Nb3MoW2Ru3Ni3 (space group P-1) by vdW-DF2 (remark: doubtful: it includes the strain energy of another functional's geometry) -> energy of mixing from NbMoRuNi and NbWRuNi in the Pmmm structure -0.836 meV/atom
Nb3Mo2WRu3Ni3 (space group P-1) by vdW-DF2 (remark: doubtful: it includes the strain energy of another functional's geometry) -> energy of mixing from NbMoRuNi and NbWRuNi in the Pmmm structure -0.840 meV/atom